Computed values

According to LAK on r2SCAN geometries, GaAlAs₂ in the P-4m2 structure with 6.25% substitution of Al by Zn (6.8×10²⁰ cm⁻³) (ordered alloy, periodic array of neutral dopants, at the undoped r2SCAN lattice, no spin-orbit coupling) (remark: not checked against measurements) has an E_VBM − EF (pristine host, rigid bands, equal hole concentration) of 0.185 eV and a density of states at the Fermi energy for a rigid-band model of the pristine host with equal hole density of 5.9e+21 per eV per cm³.

According to LAK on r2SCAN geometries, InAlP₂ (space group P-4m2) with 12.5% of the Al atoms replaced by Cd (1.4×10²¹ cm⁻³) (ordered alloy, periodic array of neutral dopants, at the undoped r2SCAN lattice, no spin-orbit coupling) (remark: not checked against measurements) has an E_VBM − EF (pristine host, rigid bands, equal hole concentration) of 0.282 eV and a density of states at the Fermi energy for a rigid-band model of the pristine host with equal hole density of 9.7e+21 per eV per cm³.

According to TASK on r2SCAN geometries, heavily doped GaP (F-43m) with 3.12% substitution of Ga by Zn ([Zn] = 7.7×10²⁰ cm⁻³) (periodic array of neutral dopants, at the undoped r2SCAN lattice, no spin-orbit coupling) (remark: not checked against measurements) has an E_VBM − EF (pristine host, rigid bands, equal hole concentration) of 0.229 eV and a density of states at the Fermi energy for a rigid-band model of the pristine host with equal hole density of 5.2e+21 per eV per cm³.

According to r²SCAN, heavily doped BAs (F-43m) with 1.56% substitution of As by C ([C] = 5.7×10²⁰ cm⁻³) (periodic array of neutral dopants, at the undoped r2SCAN lattice, no spin-orbit coupling) (remark: not checked against measurements) has an E_VBM − EF (pristine host, rigid bands, equal hole concentration) of 0.252 eV and a density of states at the Fermi energy for a rigid-band model of the pristine host with equal hole density of 3.5e+21 per eV per cm³.